With r²SCAN+rVV10, we obtain for monoclinic C$_{5}$H$_{5}$CoN$_{7}$O$_{2}$ (space group P2$_{1}$/c, monoclinic) a hole mass (at 17° from [101]) of 16 m_e, a hole mass (along b) of 19 m_e and a hole mass (at 18° from [10−1]) of 44 m_e.